At the DFT-PBEsol level, 12.5% Ce-substituted monoclinic ZrO2, P21/c, with dopant layers occupying successive neighbouring cation planes perpendicular to c of the polar phase (fully relaxed Zr28Ce4O64 supercell) shows a shortest edge of the pseudocubic cell of 5.181 Å, a middle edge of the pseudocubic cell of 5.252 Å and a longest edge of the pseudocubic cell of 5.346 Å. At the DFT-PBEsol level, antipolar orthorhombic (Pbca) Hf0.5Zr0.5O2 doped with 6.25 cat.% Sc, charge-compensated by oxygen vacancies on 1.56% of the O sites (stress-free, Hf15Zr15Sc2O63 SQS supercell, one configuration) (remark: not checked against measurements) shows a shortest edge of the pseudocubic cell of 5.008 Å, a middle edge of the pseudocubic cell of 5.069 Å and a longest edge of the pseudocubic cell of 5.225 Å. At the DFT-PBEsol level, t-Hf0.75Zr0.25O2:Sc (P42/nmc) with 6.25% Sc on the cation sublattice and 1.56% charge-compensating V_O on the O sublattice (stress-free, Hf23Zr7Sc2O63 SQS supercell, one configuration) (remark: not checked against measurements) shows a shortest edge of the pseudocubic cell of 5.050 Å, a middle edge of the pseudocubic cell of 5.050 Å and a longest edge of the pseudocubic cell of 5.144 Å. According to DFT (r2SCAN), the antipolar Pbca phase of ZrO2 with 3.12% cation-site Al and 1.56% anion-site F substitution (stress-free, Zr31AlO63F SQS supercell, one configuration) (remark: not checked against measurements) has a shortest edge of the pseudocubic cell of 5.038 Å, a middle edge of the pseudocubic cell of 5.092 Å and a longest edge of the pseudocubic cell of 5.261 Å. According to r2SCAN+rVV10, antipolar orthorhombic Pbca ZrO2 with a silicon cation fraction of 18.8% (stress-free, Zr26Si6O64 SQS supercell, one configuration) (remark: not checked against measurements) has a shortest edge of the pseudocubic cell of 4.983 Å, a middle edge of the pseudocubic cell of 5.110 Å and a longest edge of the pseudocubic cell of 5.219 Å. According to DFT (LDA), tetragonal (P42/nmc) Hf0.75Zr0.25O2 with uncompensated O vacancies on 4.69% of the O sites (stress-free, Hf24Zr8O61 SQS supercell, one configuration) (remark: not checked against measurements) has a shortest edge of the pseudocubic cell of 5.001 Å, a middle edge of the pseudocubic cell of 5.007 Å and a longest edge of the pseudocubic cell of 5.088 Å. According to DFT-PBEsol, HfO2 with the monoclinic P21/c structure, La acceptors on 6.25% of the cation sublattice, O-site vacancies (1.56%) providing charge compensation (stress-free, Hf30La2O63 SQS supercell, one configuration) (remark: not checked against measurements) has a shortest edge of the pseudocubic cell of 5.121 Å, a middle edge of the pseudocubic cell of 5.217 Å and a longest edge of the pseudocubic cell of 5.286 Å. At the DFT (r2SCAN) level, t-ZrO2:Sc (P42/nmc) with 6.25% Sc on the cation sublattice and 1.56% charge-compensating V_O on the O sublattice (coherent with the (111) plane of the polar phase at -1% biaxial strain, in its own most stable orientation, one SQS supercell (Zr30Sc2O63)) (remark: not checked against measurements) shows a shortest edge of the pseudocubic cell of 5.082 Å, a middle edge of the pseudocubic cell of 5.087 Å and a longest edge of the pseudocubic cell of 5.204 Å. At the DFT (r2SCAN) level, antipolar orthorhombic (Pbca) ZrO2 with Ge on 6.25% of the cation sites (clamped to the polar phase's (111) plane at -3% biaxial strain, in its own lowest orientation, one quasi-random Zr30Ge2O64 cell) (remark: not checked against measurements) shows a shortest edge of the pseudocubic cell of 4.988 Å, a middle edge of the pseudocubic cell of 5.035 Å and a longest edge of the pseudocubic cell of 5.213 Å. At the hybrid DFT (HSE06) level, Hf0.5Zr0.5O2 with the monoclinic P21/c structure, Ga acceptors on 6.25% of the cation sublattice, O-site vacancies (1.56%) providing charge compensation (stress-free, Hf15Zr15Ga2O63 SQS supercell, one configuration) (remark: not checked against measurements) shows a shortest edge of the pseudocubic cell of 5.137 Å, a middle edge of the pseudocubic cell of 5.157 Å and a longest edge of the pseudocubic cell of 5.317 Å. At the DFT-PBEsol level, tetragonal (P42/nmc) HfO2 with Ce on 6.25% of the cation sites (clamped to the polar phase's (111) plane at -3% biaxial strain, in its own lowest orientation, one quasi-random Hf30Ce2O64 cell) (remark: not checked against measurements; the tetragonal cell is distorted, and is tetragonal only on average) shows a shortest edge of the pseudocubic cell of 5.130 Å, a middle edge of the pseudocubic cell of 5.137 Å and a longest edge of the pseudocubic cell of 5.265 Å. At the r2SCAN+rVV10 level, antipolar orthorhombic Pbca HfO2 with a silicon cation fraction of 6.25% (coherent with the (001) plane of the polar phase at +2% biaxial strain, in its own most stable orientation, one SQS supercell (Hf30Si2O64)) (remark: not checked against measurements) shows a shortest edge of the pseudocubic cell of 4.903 Å, a middle edge of the pseudocubic cell of 5.087 Å and a longest edge of the pseudocubic cell of 5.376 Å. At the r2SCAN+rVV10 level, HfO2:N in the monoclinic P21/c phase, N on 3.12% of the anion sublattice, compensating V_O on 1.56% of sites (clamping: polar-phase (111) plane at 0% biaxial strain, orientation: lowest in energy for this phase, cell: Hf32O61N2) (remark: not checked against measurements; the monoclinic phase is strongly distorted) shows a shortest edge of the pseudocubic cell of 5.056 Å, a middle edge of the pseudocubic cell of 5.161 Å and a longest edge of the pseudocubic cell of 5.378 Å. According to DFT (r2SCAN), antipolar orthorhombic Pbca HfO2 with a titanium cation fraction of 6.25% (stress-free, Hf30Ti2O64 SQS supercell, one configuration) (remark: not checked against measurements) has a shortest edge of the pseudocubic cell of 4.987 Å, a middle edge of the pseudocubic cell of 5.048 Å and a longest edge of the pseudocubic cell of 5.214 Å. At the DFT (r2SCAN) level, polar orthorhombic (Pca21) Hf0.5Zr0.5O2 with Ga on 6.25% of the cation sites and compensating vacancies on 1.56% of the O sites (clamped to the polar phase's (111) plane at +1% biaxial strain, in its own lowest orientation, one quasi-random Hf15Zr15Ga2O63 cell) (remark: not checked against measurements) shows a shortest edge of the pseudocubic cell of 5.052 Å, a middle edge of the pseudocubic cell of 5.084 Å and a longest edge of the pseudocubic cell of 5.290 Å. According to DFT-PBEsol, Hf0.5Zr0.5O2 with the monoclinic P21/c structure, Y acceptors on 6.25% of the cation sublattice, O-site vacancies (1.56%) providing charge compensation (coherent with the (111) plane of the polar phase at +1% biaxial strain, in its own most stable orientation, one SQS supercell (Hf15Zr15Y2O63)) (remark: not checked against measurements; the monoclinic phase is strongly distorted) has a shortest edge of the pseudocubic cell of 5.103 Å, a middle edge of the pseudocubic cell of 5.198 Å and a longest edge of the pseudocubic cell of 5.409 Å. According to DFT (r2SCAN), ZrO2 in the polar orthorhombic Pca2_1 phase (epitaxially strained to the (111) plane of the polar phase at 0% biaxial strain, in its own lowest-energy orientation) (remark: not checked against measurements) has a shortest edge of the pseudocubic cell of 5.072 Å, a middle edge of the pseudocubic cell of 5.097 Å and a longest edge of the pseudocubic cell of 5.286 Å. According to r2SCAN+rVV10, the antipolar Pbca phase of ZrO2 with 3.12% cation-site Nb and 1.56% anion-site N substitution (stress-free, Zr31NbO63N SQS supercell, one configuration) (remark: not checked against measurements) has a shortest edge of the pseudocubic cell of 5.027 Å, a middle edge of the pseudocubic cell of 5.080 Å and a longest edge of the pseudocubic cell of 5.259 Å. According to DFT (LDA), Ce-doped m-ZrO2 (P21/c), 6.25 cat% Ce (coherent with the (111) plane of the polar phase at +3% biaxial strain, in its own most stable orientation, one SQS supercell (Zr30Ce2O64)) (remark: not checked against measurements) has a shortest edge of the pseudocubic cell of 4.975 Å, a middle edge of the pseudocubic cell of 5.119 Å and a longest edge of the pseudocubic cell of 5.343 Å. According to r2SCAN+rVV10, antipolar orthorhombic (Pbca) Hf0.5Zr0.5O2 with Ca on 3.12% of the cation sites and compensating vacancies on 1.56% of the O sites (clamped to the polar phase's (001) plane at 0% biaxial strain, in its own lowest orientation, one quasi-random Zr16Hf15CaO63 cell) (remark: not checked against measurements) has a shortest edge of the pseudocubic cell of 5.045 Å, a middle edge of the pseudocubic cell of 5.076 Å and a longest edge of the pseudocubic cell of 5.253 Å. At the DFT (r2SCAN) level, monoclinic (P21/c) HfO2 with Al on 3.12% of the cation sites, Sc on 3.12% of the cation sites and compensating vacancies on 1.56% of the O sites (stress-free, one quasi-random Hf30AlScO63 cell) (remark: not checked against measurements) shows a shortest edge of the pseudocubic cell of 5.116 Å, a middle edge of the pseudocubic cell of 5.167 Å and a longest edge of the pseudocubic cell of 5.275 Å. At the DFT (LDA) level, HfO2 with the monoclinic P21/c structure, Al acceptors on 6.25% of the cation sublattice, O-site vacancies (1.56%) providing charge compensation (coherent with the (001) plane of the polar phase at -2% biaxial strain, in its own most stable orientation, one SQS supercell (Hf30Al2O63)) (remark: not checked against measurements) shows a shortest edge of the pseudocubic cell of 4.859 Å, a middle edge of the pseudocubic cell of 5.063 Å and a longest edge of the pseudocubic cell of 5.280 Å. According to r2SCAN+rVV10, t-Hf0.5Zr0.5O2:Sr (P42/nmc) with 3.12% Sr on the cation sublattice and 1.56% charge-compensating V_O on the O sublattice (coherent with the (001) plane of the polar phase at -1% biaxial strain, in its own most stable orientation, one SQS supercell (Zr16Hf15SrO63)) (remark: not checked against measurements) has a shortest edge of the pseudocubic cell of 4.996 Å, a middle edge of the pseudocubic cell of 5.106 Å and a longest edge of the pseudocubic cell of 5.209 Å. At the DFT (LDA) level, t-ZrO2:Yb (P42/nmc) with 6.25% Yb on the cation sublattice and 1.56% charge-compensating V_O on the O sublattice (stress-free, Zr30Yb2O63 SQS supercell, one configuration) (remark: not checked against measurements) shows a shortest edge of the pseudocubic cell of 5.041 Å, a middle edge of the pseudocubic cell of 5.047 Å and a longest edge of the pseudocubic cell of 5.093 Å.